[r²SCAN] Ni3Au2In2 (space group R-3m): shear modulus = 28.8 GPa, Young's modulus of elasticity = 80.7 GPa, Poisson ratio = 0.40, crystal density = 12.1 g cm⁻³, bulk modulus under hydrostatic loading = 135 GPa, A^U = 0.90
[r²SCAN] RhPd2Ga8 (space group C2/m): shear modulus = 31.1 GPa, Young's modulus of elasticity = 84.5 GPa, Poisson ratio = 0.36, crystal density = 8.11 g cm⁻³, bulk modulus under hydrostatic loading = 98.0 GPa, A^U = 1.1
[r²SCAN] NP-LaPtSn: shear modulus = 37.0 GPa, Young's modulus of elasticity = 98.7 GPa, Poisson ratio = 0.33, crystal density = 10.4 g cm⁻³, bulk modulus under hydrostatic loading = 98.1 GPa, A^U = 0.31
[r²SCAN] ordered Y3SiTe0.5S1.5 (space group C2/m): shear modulus = 50.4 GPa, Young's modulus of elasticity = 124 GPa, Poisson ratio = 0.23, crystal density = 4.69 g cm⁻³, bulk modulus under hydrostatic loading = 76.6 GPa, A^U = 0.52
[r2SCAN+rVV10] Sr4Bi2S (space group Cmce): shear modulus = 18.4 GPa, Young's modulus of elasticity = 46.6 GPa, Poisson ratio = 0.27, crystal density = 5.07 g cm⁻³, bulk modulus under hydrostatic loading = 33.3 GPa, A^U = 0.70
[r²SCAN] Sc4PdZnAl2 (space group R-3m): shear modulus = 42.8 GPa, Young's modulus of elasticity = 111 GPa, Poisson ratio = 0.29, crystal density = 4.45 g cm⁻³, bulk modulus under hydrostatic loading = 88.7 GPa, A^U = 2.3
[r²SCAN] CoPd2Pt5 (space group I4/mmm): shear modulus = 80.2 GPa, Young's modulus of elasticity = 216 GPa, Poisson ratio = 0.35, crystal density = 17.5 g cm⁻³, bulk modulus under hydrostatic loading = 233 GPa, A^U = 0.39
[r²SCAN] MnCo3 (space group P4/mmm): shear modulus = 103 GPa, Young's modulus of elasticity = 259 GPa, Poisson ratio = 0.25, crystal density = 8.30 g cm⁻³, bulk modulus under hydrostatic loading = 175 GPa, A^U = 1.1
[r²SCAN] Rb3NiO2 (space group P4_12_12): shear modulus = 11.5 GPa, Young's modulus of elasticity = 29.8 GPa, Poisson ratio = 0.29, crystal density = 4.02 g cm⁻³, bulk modulus under hydrostatic loading = 22.4 GPa, A^U = 0.93
[r²SCAN] Sc6AuAs2Se3 (space group C2/m): shear modulus = 43.7 GPa, Young's modulus of elasticity = 112 GPa, Poisson ratio = 0.28, crystal density = 5.70 g cm⁻³, bulk modulus under hydrostatic loading = 86.3 GPa, A^U = 1.1
[r²SCAN] Ba3Ag4Zn4 (space group Immm): shear modulus = 8.9 GPa, Young's modulus of elasticity = 24.7 GPa, Poisson ratio = 0.40, crystal density = 6.30 g cm⁻³, bulk modulus under hydrostatic loading = 38.3 GPa, A^U = 0.77
[r²SCAN] Zr5Pb3Sn (space group P6_3/mcm): shear modulus = 62.6 GPa, Young's modulus of elasticity = 156 GPa, Poisson ratio = 0.25, crystal density = 9.57 g cm⁻³, bulk modulus under hydrostatic loading = 104 GPa, A^U = 0.05